Relaxed structures from a DFT study of interstitial O near the interface of amorphous Al2O3 on β-Ga2O3(-201)

They can include metastable forms and reference structures, such as a clean host or a free molecule. Learned potentials proposed many of the starting structures, and made any amorphous part.

A periodic cell (Al48Ga60O163, charge -1, net moment 1 μB), relaxed in r2SCAN:
271
Lattice="10.5862 0 0 0.3246 10.5813 0 0 0 25.3893" pbc="T T T"
Al 0.468 9.926 0.018
Ga 5.978 8.673 0.122
Ga 3.698 6.638 0.21
Ga 9.885 2.242 0.338
Ga 7.834 0.14 0.406
Ga 1.704 4.22 0.446
O 3.396 4.839 0.801
O 5.465 6.927 0.767
O 0.42 5.508 1.042
O 7.622 9.064 1.009
O 0.994 2.651 1.063
O 6.212 4.014 1.144
O 8.405 6.13 1.135
O 4.775 9.941 1.076
O 9.599 0.46 1.161
O 6.659 1.431 1.235
O 3.887 1.897 1.218
O 2.623 7.682 1.25
O 10.509 8.484 1.273
O 1.86 10.415 1.282
O 8.809 3.386 1.367
Ga 6.468 5.871 2.017
Ga 4.354 3.749 2.081
Ga 3.227 9.256 2.148
Ga 2.094 1.582 2.206
Ga 1.061 7.168 2.219
Ga 8.709 8.006 2.156
Ga 5.074 0.78 2.408
Ga 7.274 2.897 2.472
Ga 9.39 4.942 2.461
Ga 10.865 10.09 2.611
O 2.775 3.194 3.14
O 4.953 5.295 3.118
O 7.141 7.347 3.134
O 9.921 6.712 3.219
O 3.323 0.359 3.266
O 5.508 2.511 3.308
O 7.678 4.638 3.331
O 2.097 6.015 3.405
O 4.306 8.165 3.395
O 1.521 8.807 3.369
O 9.281 9.419 3.421
O 0.655 1.056 3.456
O 8.352 1.742 3.532
O 10.551 3.914 3.513
O 6.472 10.226 3.461
Ga 3.804 6.477 3.967
Ga 6.004 8.514 4.008
Ga 7.811 0.082 4.1
Ga 10.03 2.251 4.093
Ga 1.68 4.345 4.061
Ga 3.199 0.504 5.125
Ga 9.777 6.887 5.095
Ga 5.379 2.633 5.181
Ga 7.584 4.771 5.196
Ga 1.427 8.915 5.212
O 4.903 0.926 5.649
O 7.097 3.064 5.651
O 9.307 5.206 5.651
O 0.876 7.254 5.72
O 3.099 9.412 5.733
O 7.708 0.227 5.929
O 9.912 2.373 5.929
O 1.517 4.474 5.926
O 3.687 6.591 5.871
O 8.62 8.028 5.941
O 5.881 8.691 5.892
O 10.836 10.13 5.906
O 2.098 1.71 5.959
O 4.244 3.827 5.954
O 6.431 5.947 5.957
Ga 0.532 1.111 6.912
Ga 8.12 2.019 6.911
Ga 10.327 4.149 6.924
Ga 4.117 8.337 6.942
Ga 9.265 9.568 6.914
Ga 6.258 10.454 6.914
Ga 2.705 3.239 7
Ga 4.886 5.355 6.967
Ga 1.921 6.223 6.956
Ga 7.075 7.468 6.983
O 6.51 1.447 7.835
O 8.731 3.625 7.824
O 9.376 0.724 7.852
O 0.917 2.899 7.987
O 3.123 5.016 7.993
O 0.364 5.658 8.002
O 5.292 7.114 7.982
O 2.544 7.771 7.962
O 7.472 9.237 7.979
O 4.726 9.885 7.979
O 1.543 0.068 8.216
O 3.753 2.194 8.246
O 5.923 4.298 8.25
O 10.276 8.532 8.219
O 8.088 6.402 8.253
Ga 3.247 0.507 8.762
Ga 5.473 2.601 8.818
Ga 7.63 4.698 8.833
Ga 9.786 6.849 8.791
Ga 1.397 8.954 8.766
Ga 9.299 0.821 9.68
O 8.009 2.183 9.711
Ga 0.737 3.09 9.841
Ga 5.166 7.264 9.843
Ga 7.317 9.425 9.834
Ga 2.977 5.167 9.857
O 0.274 1.395 10.423
O 2.446 3.498 10.416
O 6.843 7.744 10.43
O 9.012 9.859 10.429
O 4.662 5.605 10.457
O 3.106 0.66 10.641
O 3.989 8.453 10.622
O 1.236 9.122 10.638
O 5.847 0.039 10.658
O 5.3 2.781 10.7
O 10.175 4.265 10.684
O 7.471 4.903 10.717
O 1.821 6.365 10.667
O 9.655 7.018 10.675
O 8.05 2.119 11.156
Ga 1.331 0.311 11.633
Ga 4.611 9.986 11.621
Ga 3.492 2.451 11.656
Ga 5.684 4.56 11.742
Ga 0.263 5.804 11.684
Ga 7.86 6.688 11.694
Ga 2.437 7.899 11.665
Ga 10.066 8.771 11.668
Ga 6.349 1.536 11.825
Ga 8.664 3.811 11.865
O 10.677 10.326 12.643
O 1.962 1.837 12.655
O 4.09 3.989 12.68
O 6.303 6.127 12.711
O 8.512 8.208 12.676
O 2.853 9.638 12.68
O 4.677 1.211 12.779
O 9.094 5.477 12.835
O 0.668 7.568 12.795
O 6.859 3.406 12.876
O 1.273 4.724 12.885
O 5.646 8.953 12.868
O 7.455 0.473 12.974
O 9.703 2.658 12.979
O 3.433 6.886 12.973
Ga 9.187 0.946 13.355
Ga 0.836 3.039 13.44
Ga 2.946 5.189 13.476
Ga 5.133 7.303 13.486
Ga 7.342 9.351 13.454
Al 2.768 9.768 14.447
Al 4.636 1.249 14.578
Al 6.837 3.448 14.644
Al 0.543 7.671 14.605
Al 9.107 5.539 14.656
O 4.417 10.19 14.981
O 6.255 1.811 15.077
O 10.749 6.011 15.147
O 1.276 0.285 15.163
O 9.068 1.014 15.213
O 8.511 3.926 15.156
O 2.142 8.271 15.171
O 0.745 2.971 15.274
O 5.616 4.605 15.286
O 2.849 5.084 15.289
O 5.292 7.417 15.337
O 7.237 9.504 15.296
O 3.498 2.351 15.399
O 7.979 6.724 15.357
O 9.967 8.783 15.407
Al 1.837 1.746 16.047
Al 6.398 6.149 16.001
Al 7.295 0.695 16.131
Al 4.034 3.943 16.132
Al 9.623 2.758 16.238
Al 5.533 9.083 16.186
Al 10.486 10.383 16.177
Al 8.444 8.322 16.445
Al 1.335 5.174 16.458
Al 2.321 8.331 16.974
O 5.625 0.137 17.095
O 0.093 1.399 17.147
O 7.963 2.267 17.107
O 10.457 4.205 17.215
O 8.706 10.21 17.25
O 3.925 9.066 17.284
O 6.92 5.261 17.435
O 1.49 6.803 17.357
O 6.715 8.064 17.352
O 2.636 4.204 17.46
O 1.019 9.478 17.46
O 2.586 1.055 17.575
O 5.082 3.518 17.699
O 9.297 7.208 17.72
Al 4.07 0.155 17.94
Al 6.96 3.415 18.13
Al 1.054 0.44 18.304
Al 8.213 5.949 18.388
Al 3.8 4.122 18.749
Al 0.319 7.429 18.699
Al 7.788 0.55 18.826
Al 10.207 4.109 18.943
O 8.455 4.26 19.021
Al 6.616 8.275 19.127
O 6.617 1.915 19.194
O 10.695 5.754 19.568
O 2.095 7.91 19.632
O 4.352 0.452 19.684
O 4.17 5.572 19.671
O 7.477 6.816 19.738
O 4.914 8.347 19.718
O 7.54 9.638 19.708
O 9.15 0.69 19.882
O 0.463 2.873 19.866
O 10.294 8.59 19.928
O 1.169 0.17 19.968
O 3.478 2.944 20.021
Al 3.6 7.184 20.125
Al 5.202 2.069 20.29
Al 1.931 3.068 20.835
Al 4.407 9.716 20.807
Al 10.527 1.271 20.91
Al 1.225 9.101 20.863
Al 9.052 9.609 20.87
O 5.811 3.725 20.969
Al 5.029 5.303 21.346
Al 0.324 5.826 21.315
Al 7.986 6.499 21.407
O 1.661 4.661 21.676
O 9.239 5.24 21.837
O 4.09 6.866 21.805
O 2.914 9.423 21.774
O 8.645 8.036 21.93
O 10.598 10.238 21.92
O 5.392 1.477 21.98
O 1.57 1.818 21.961
O 0.906 7.331 22
O 6.407 6.236 22.082
O 5.553 9.316 22.079
O 9.496 2.208 22.225
O 8.145 10.564 22.299
Al 6.166 0.071 22.741
Al 5.612 3.136 22.769
O 4.293 4.409 22.768
Al 5.487 7.645 22.83
Al 8.895 3.731 22.891
Al 9.259 0.646 23.215
Al 2.651 4.752 23.176
O 7.2 3.701 23.487
Al 3.111 9.405 23.564
Al 1.746 1.709 23.684
Al 0.988 7.365 23.736
Al 8.632 8.276 23.684
O 6.922 7.955 23.987
O 3.068 0.526 24.093
O 2.072 3.396 24.147
O 2.204 6.131 24.201
O 9.874 7.028 24.227
O 4.278 8.158 24.181
O 1.53 8.949 24.248
O 0.242 1.016 24.346
O 5.283 2.414 24.405
O 9.774 4.139 24.383
O 9.417 9.72 24.386
O 6.216 10.494 24.49
O 8.27 1.659 24.654
Al 4.506 0.961 25.14
Al 6.834 2.872 25.15
Al 9.599 5.639 25.282

A periodic cell (Al48Ga60O163, charge -2), relaxed in r2SCAN:
271
Lattice="10.5862 0 0 0.3246 10.5813 0 0 0 25.3893" pbc="T T T"
Al 0.467 9.923 0.009
Ga 5.976 8.662 0.125
Ga 3.698 6.627 0.225
Ga 9.878 2.239 0.342
Ga 7.827 0.137 0.406
Ga 1.707 4.212 0.452
O 3.399 4.828 0.811
O 5.467 6.914 0.772
O 0.998 2.635 1.048
O 0.434 5.506 1.038
O 7.633 9.048 0.994
O 8.405 6.109 1.15
O 4.779 9.935 1.078
O 9.598 0.452 1.154
O 6.662 1.431 1.245
O 3.897 1.891 1.232
O 6.202 4.013 1.176
O 2.622 7.68 1.253
O 10.513 8.48 1.259
O 1.859 10.407 1.27
O 8.782 3.381 1.357
Ga 6.46 5.855 2.044
Ga 4.36 3.74 2.108
Ga 2.093 1.571 2.201
Ga 1.059 7.166 2.222
Ga 8.712 7.998 2.15
Ga 3.225 9.254 2.154
Ga 5.077 0.778 2.44
Ga 7.276 2.881 2.514
Ga 9.366 4.932 2.502
Ga 10.864 10.082 2.6
O 2.772 3.184 3.135
O 4.937 5.299 3.129
O 7.142 7.337 3.127
O 9.926 6.72 3.198
O 3.307 0.345 3.251
O 5.518 2.5 3.343
O 7.676 4.607 3.38
O 2.099 6.005 3.394
O 4.311 8.153 3.384
O 1.51 8.809 3.376
O 9.291 9.4 3.419
O 6.503 10.195 3.422
O 0.665 1.036 3.453
O 8.378 1.71 3.531
O 10.573 3.87 3.457
Ga 3.793 6.48 3.984
Ga 6.007 8.503 4.003
Ga 7.826 0.061 4.128
Ga 10.046 2.227 4.125
Ga 1.676 4.337 4.05
Ga 3.158 0.498 5.118
Ga 9.778 6.926 5.081
Ga 1.386 8.952 5.234
Ga 5.423 2.567 5.257
Ga 7.654 4.704 5.297
O 4.891 0.844 5.529
O 9.396 5.208 5.51
O 7.146 2.99 5.693
O 0.889 7.265 5.687
O 3.083 9.392 5.7
O 7.679 0.116 5.926
O 10.019 2.396 5.926
O 1.574 4.485 5.905
O 3.694 6.577 5.875
O 5.863 8.627 5.873
O 2.122 1.703 5.999
O 4.275 3.796 5.962
O 6.463 5.903 5.973
O 8.622 7.997 5.981
O 10.807 10.155 5.971
Ga 10.416 4.173 6.836
Ga 6.225 10.358 6.829
Ga 4.09 8.319 6.943
Ga 0.493 1.158 6.978
Ga 2.76 3.219 7.042
Ga 4.915 5.319 6.999
Ga 1.933 6.243 6.953
Ga 7.09 7.407 7.028
Ga 9.214 9.602 6.976
Ga 8.018 2.117 7.236
O 8.784 3.842 7.604
O 6.308 1.358 7.667
O 2.509 7.8 7.948
O 4.684 9.859 7.938
O 9.288 0.815 7.956
O 0.961 2.933 7.991
O 3.126 5.03 7.996
O 0.381 5.692 7.958
O 5.273 7.104 7.987
O 7.434 9.181 7.983
O 1.546 0.09 8.208
O 10.249 8.526 8.21
O 3.802 2.218 8.306
O 5.911 4.298 8.261
O 8.057 6.351 8.32
Ga 3.265 0.527 8.74
Ga 9.762 6.829 8.767
Ga 1.353 8.997 8.751
Ga 5.617 2.557 8.89
Ga 7.662 4.548 8.898
O 7.644 2.544 9.25
Ga 8.972 1.157 9.844
Ga 0.766 3.087 9.845
Ga 7.316 9.4 9.836
Ga 2.987 5.166 9.863
Ga 5.165 7.255 9.852
O 0.201 1.425 10.363
O 2.46 3.508 10.435
O 8.981 9.93 10.367
O 4.664 5.602 10.478
O 6.83 7.732 10.451
O 5.844 0.04 10.638
O 3.086 0.656 10.62
O 3.985 8.455 10.611
O 1.218 9.138 10.618
O 10.173 4.266 10.654
O 1.82 6.369 10.651
O 9.66 7.033 10.651
O 5.303 2.765 10.763
O 7.485 4.897 10.776
O 8.287 1.868 11.448
Ga 1.269 0.349 11.578
Ga 2.416 7.918 11.649
Ga 10.028 8.832 11.606
Ga 4.598 10.003 11.621
Ga 3.517 2.438 11.659
Ga 0.247 5.817 11.678
Ga 7.869 6.654 11.694
Ga 6.427 1.52 11.817
Ga 8.682 3.727 11.845
Ga 5.696 4.544 11.761
O 1.955 1.843 12.627
O 8.508 8.206 12.641
O 10.623 10.379 12.605
O 4.096 3.986 12.705
O 6.302 6.117 12.737
O 2.828 9.651 12.656
O 4.669 1.191 12.77
O 9.105 5.481 12.824
O 0.659 7.59 12.764
O 6.865 3.388 12.88
O 1.291 4.749 12.87
O 5.62 8.935 12.861
O 3.418 6.899 12.962
O 7.32 0.434 13.122
O 9.746 2.79 13.128
Ga 9.077 1.057 13.178
Ga 0.894 3.064 13.467
Ga 2.955 5.203 13.467
Ga 5.116 7.292 13.481
Ga 7.321 9.288 13.467
Al 2.766 9.772 14.418
Al 4.648 1.237 14.564
Al 6.828 3.451 14.643
Al 9.104 5.526 14.639
Al 0.535 7.667 14.567
O 4.413 10.182 14.98
O 1.283 0.292 15.148
O 6.238 1.831 15.119
O 10.747 6.007 15.132
O 2.134 8.272 15.143
O 9.059 1.039 15.155
O 8.481 3.938 15.198
O 0.806 3.013 15.311
O 5.611 4.609 15.285
O 2.856 5.087 15.283
O 7.981 6.719 15.349
O 5.282 7.408 15.335
O 7.229 9.458 15.312
O 3.509 2.34 15.395
O 9.966 8.777 15.377
Al 1.855 1.743 16.048
Al 6.4 6.15 15.998
Al 7.33 0.681 16.076
Al 4.037 3.939 16.119
Al 10.489 10.397 16.098
Al 9.62 2.739 16.212
Al 5.53 9.07 16.187
Al 1.327 5.146 16.434
Al 8.448 8.322 16.429
Al 2.314 8.318 16.939
O 5.625 0.109 17.107
O 0.092 1.386 17.121
O 7.978 2.225 17.145
O 10.441 4.201 17.214
O 8.715 10.198 17.216
O 1.494 6.789 17.348
O 3.914 9.049 17.284
O 6.917 5.253 17.433
O 6.709 8.033 17.353
O 1.011 9.457 17.436
O 2.635 4.193 17.454
O 2.582 1.038 17.576
O 5.082 3.517 17.697
O 9.298 7.206 17.713
Al 4.067 0.139 17.94
Al 6.959 3.409 18.123
Al 1.038 0.413 18.277
Al 8.207 5.95 18.378
Al 3.799 4.12 18.74
Al 0.32 7.431 18.68
Al 7.79 0.577 18.773
Al 10.199 4.111 18.937
O 8.448 4.264 19.028
Al 6.62 8.281 19.116
O 6.607 1.923 19.202
O 10.694 5.755 19.565
O 2.094 7.904 19.644
O 4.345 0.452 19.689
O 4.172 5.566 19.674
O 7.479 6.821 19.734
O 4.917 8.347 19.722
O 7.543 9.651 19.681
O 9.143 0.698 19.861
O 0.456 2.88 19.87
O 10.292 8.589 19.921
O 1.16 0.169 19.951
O 3.479 2.949 20.025
Al 3.604 7.181 20.119
Al 5.199 2.07 20.298
Al 1.929 3.068 20.831
Al 9.043 9.62 20.844
Al 4.405 9.716 20.807
Al 10.519 1.274 20.891
Al 1.221 9.104 20.853
O 5.812 3.723 20.99
Al 0.324 5.826 21.31
Al 5.029 5.3 21.35
Al 7.988 6.5 21.4
O 1.663 4.661 21.678
O 9.239 5.241 21.842
O 4.09 6.866 21.805
O 2.911 9.428 21.776
O 8.64 8.039 21.927
O 10.592 10.244 21.905
O 5.385 1.48 21.994
O 1.573 1.816 21.958
O 0.898 7.326 22.008
O 6.409 6.238 22.079
O 5.549 9.319 22.084
O 9.493 2.211 22.222
O 8.141 10.57 22.288
Al 6.165 0.074 22.743
Al 5.617 3.139 22.787
O 4.298 4.416 22.785
Al 5.487 7.644 22.829
Al 8.895 3.732 22.897
Al 9.259 0.643 23.206
Al 2.652 4.752 23.178
O 7.205 3.708 23.509
Al 3.113 9.403 23.566
Al 1.748 1.706 23.683
Al 0.985 7.358 23.742
Al 8.632 8.268 23.681
O 6.921 7.949 23.987
O 3.074 0.525 24.1
O 2.074 3.394 24.147
O 2.211 6.131 24.206
O 9.869 7.016 24.236
O 4.281 8.155 24.185
O 1.531 8.944 24.244
O 0.242 1.011 24.338
O 5.294 2.413 24.423
O 9.78 4.13 24.39
O 9.419 9.714 24.374
O 6.226 10.491 24.495
O 8.271 1.652 24.654
Al 4.517 0.956 25.155
Al 6.845 2.875 25.181
Al 9.604 5.626 25.299

A periodic cell (Al48Ga60O163), relaxed in r2SCAN:
271
Lattice="10.5862 0 0 0.3246 10.5813 0 0 0 25.3893" pbc="T T T"
Al 0.469 9.923 0.031
Ga 5.971 8.674 0.125
Ga 3.686 6.647 0.215
Ga 9.884 2.245 0.349
Ga 7.836 0.136 0.424
Ga 1.701 4.225 0.444
O 3.39 4.844 0.815
O 5.455 6.93 0.779
O 7.612 9.064 1.028
O 0.995 2.658 1.077
O 0.41 5.505 1.067
O 4.769 9.943 1.097
O 9.597 0.461 1.18
O 3.89 1.902 1.231
O 6.213 4.007 1.15
O 8.395 6.122 1.158
O 6.655 1.425 1.255
O 2.615 7.684 1.272
O 10.497 8.482 1.304
O 1.856 10.419 1.306
O 8.821 3.379 1.404
Ga 6.466 5.873 2.016
Ga 4.351 3.75 2.083
Ga 2.087 1.589 2.226
Ga 1.05 7.174 2.238
Ga 8.7 8.013 2.181
Ga 3.22 9.263 2.161
Ga 5.076 0.782 2.414
Ga 7.277 2.889 2.476
Ga 9.389 4.937 2.478
Ga 10.852 10.101 2.629
O 4.951 5.296 3.121
O 7.131 7.348 3.147
O 2.774 3.199 3.153
O 9.907 6.705 3.249
O 3.326 0.372 3.288
O 5.513 2.515 3.328
O 7.674 4.628 3.353
O 2.088 6.016 3.413
O 4.301 8.172 3.402
O 1.504 8.819 3.393
O 9.266 9.434 3.447
O 0.639 1.068 3.479
O 6.467 10.24 3.493
O 8.338 1.752 3.581
O 10.537 3.917 3.555
Ga 3.798 6.482 3.952
Ga 5.998 8.521 4.008
Ga 7.802 0.091 4.145
Ga 10.018 2.255 4.139
Ga 1.673 4.346 4.063
Ga 3.211 0.51 5.146
Ga 9.771 6.872 5.123
Ga 5.393 2.64 5.191
Ga 7.572 4.76 5.207
Ga 1.403 8.94 5.235
O 4.913 0.946 5.699
O 7.093 3.069 5.736
O 9.282 5.196 5.709
O 0.871 7.264 5.72
O 3.089 9.417 5.731
O 2.085 1.711 5.946
O 4.24 3.837 5.931
O 1.511 4.479 5.922
O 6.42 5.954 5.937
O 3.682 6.596 5.855
O 8.62 8.04 5.933
O 5.878 8.698 5.885
O 10.809 10.157 5.939
O 7.698 0.251 5.981
O 9.885 2.385 5.982
Ga 4.869 5.374 6.944
Ga 1.917 6.223 6.941
Ga 4.117 8.342 6.928
Ga 0.524 1.122 6.952
Ga 8.119 2.023 7.012
Ga 2.701 3.245 6.967
Ga 10.303 4.137 6.974
Ga 7.068 7.476 6.954
Ga 9.254 9.577 6.955
Ga 6.271 10.477 6.962
O 2.548 7.768 7.946
O 9.35 0.751 7.955
O 6.553 1.442 7.989
O 0.938 2.889 7.964
O 8.742 3.574 7.996
O 3.118 5.016 7.973
O 0.367 5.655 7.984
O 5.294 7.122 7.964
O 7.48 9.22 7.963
O 4.731 9.881 7.962
O 1.567 0.047 8.177
O 3.752 2.186 8.204
O 5.909 4.312 8.207
O 8.098 6.403 8.213
O 10.296 8.509 8.181
Ga 3.257 0.498 8.746
Ga 5.428 2.645 8.812
Ga 7.585 4.746 8.826
Ga 9.795 6.842 8.775
Ga 1.401 8.952 8.758
Ga 9.267 0.85 9.807
Ga 0.82 3.028 9.818
Ga 2.97 5.16 9.842
Ga 5.18 7.274 9.832
Ga 7.375 9.348 9.822
O 0.364 1.333 10.357
O 2.508 3.464 10.373
O 4.663 5.606 10.39
O 6.883 7.68 10.388
O 9.074 9.765 10.371
O 8.094 2.061 10.481
O 10.248 4.258 10.548
O 6.184 10.554 10.539
O 3.138 0.644 10.601
O 9.671 6.992 10.636
O 4.016 8.453 10.615
O 1.266 9.097 10.613
O 5.35 2.803 10.689
O 7.454 4.843 10.711
O 1.826 6.349 10.652
Ga 8.769 3.595 11.545
Ga 1.362 0.291 11.627
Ga 6.544 1.443 11.553
Ga 3.562 2.424 11.637
Ga 2.45 7.893 11.643
Ga 4.646 10.006 11.611
Ga 5.619 4.629 11.743
Ga 0.248 5.78 11.662
Ga 7.888 6.621 11.692
Ga 10.083 8.744 11.667
O 2.049 1.8 12.648
O 4.019 4.027 12.607
O 6.257 6.21 12.623
O 10.714 10.293 12.627
O 7.58 0.322 12.739
O 4.748 1.18 12.665
O 9.862 2.524 12.71
O 7.391 2.812 12.668
O 9.12 5.423 12.723
O 8.545 8.133 12.682
O 2.871 9.629 12.656
O 0.679 7.56 12.77
O 1.258 4.708 12.852
O 5.673 8.973 12.851
O 3.426 6.893 12.962
Ga 9.202 0.935 13.325
O 6.531 3.764 13.297
Ga 0.884 3.002 13.381
Ga 7.382 9.313 13.431
Ga 2.91 5.206 13.464
Ga 5.117 7.343 13.475
Al 2.755 9.78 14.42
Al 4.631 1.253 14.457
Al 9.12 5.549 14.533
Al 0.53 7.7 14.578
O 4.405 10.204 14.938
O 6.247 1.696 14.972
O 8.66 3.934 15.041
Al 6.93 3.362 15.065
O 10.741 6.043 15.105
O 1.268 0.297 15.152
O 9.062 1.038 15.169
O 0.766 2.955 15.214
O 2.123 8.291 15.153
O 2.834 5.088 15.273
O 7.968 6.69 15.32
O 5.28 7.428 15.321
O 7.253 9.479 15.28
O 3.523 2.358 15.36
O 5.617 4.597 15.447
O 9.944 8.803 15.409
Al 1.872 1.754 15.997
Al 6.382 6.18 16.047
Al 7.219 0.675 16.12
Al 9.675 2.817 16.146
Al 4.02 3.951 16.146
Al 5.506 9.094 16.157
Al 10.452 10.424 16.172
Al 1.337 5.218 16.435
Al 8.431 8.242 16.376
O 7.736 2.519 16.785
Al 2.288 8.371 16.955
O 5.602 0.118 17.077
O 10.618 1.444 17.14
O 10.494 4.22 17.183
O 1.475 6.834 17.343
O 6.708 8.039 17.325
O 3.899 9.086 17.262
O 8.667 10.353 17.272
O 0.992 9.523 17.448
O 2.647 4.234 17.454
O 6.925 5.292 17.48
O 2.563 1.087 17.557
O 9.292 7.213 17.706
O 5.071 3.485 17.764
Al 4.046 0.168 17.916
Al 6.932 3.45 18.132
Al 1.022 0.49 18.292
Al 8.258 5.925 18.405
Al 0.315 7.428 18.698
Al 3.783 4.119 18.768
Al 7.77 0.463 18.893
Al 10.239 4.085 18.911
O 8.486 4.21 18.983
O 6.677 1.89 19.145
Al 6.611 8.223 19.114
O 10.677 5.743 19.556
O 2.087 7.904 19.632
O 4.368 0.45 19.66
O 4.159 5.569 19.683
O 7.498 6.786 19.746
O 4.911 8.329 19.711
O 7.53 9.572 19.741
O 9.135 0.653 19.925
O 0.47 2.85 19.855
O 10.29 8.574 19.937
O 1.156 0.171 19.953
O 3.475 2.931 20.034
Al 3.589 7.179 20.134
Al 5.229 2.064 20.251
Al 1.93 3.047 20.841
Al 4.419 9.714 20.791
Al 10.524 1.252 20.924
O 5.825 3.717 20.941
Al 1.231 9.103 20.851
Al 9.06 9.568 20.907
Al 5.028 5.294 21.339
Al 0.319 5.81 21.309
Al 7.986 6.481 21.422
O 1.654 4.645 21.674
O 9.239 5.221 21.845
O 4.084 6.857 21.816
O 2.919 9.421 21.762
O 10.609 10.217 21.94
O 5.421 1.466 21.951
O 1.559 1.802 21.97
O 0.906 7.307 22.005
O 8.654 8.011 21.953
O 6.402 6.228 22.088
O 5.546 9.309 22.082
O 9.494 2.191 22.241
O 8.149 10.53 22.328
Al 6.163 0.059 22.746
Al 5.615 3.12 22.749
O 4.291 4.386 22.75
Al 5.48 7.636 22.834
Al 8.895 3.718 22.901
Al 9.262 0.631 23.23
Al 2.653 4.747 23.169
O 7.195 3.688 23.483
Al 3.104 9.399 23.556
Al 1.739 1.706 23.692
Al 0.984 7.355 23.738
Al 8.628 8.271 23.702
O 6.916 7.949 23.998
O 3.059 0.519 24.101
O 2.069 3.395 24.151
O 2.203 6.12 24.214
O 9.872 7.022 24.249
O 4.27 8.153 24.191
O 1.528 8.94 24.259
O 0.238 1.013 24.365
O 5.275 2.401 24.394
O 9.761 4.126 24.408
O 9.417 9.713 24.412
O 6.202 10.486 24.499
O 8.263 1.657 24.675
Al 4.495 0.958 25.143
Al 6.82 2.865 25.142
Al 9.591 5.635 25.3
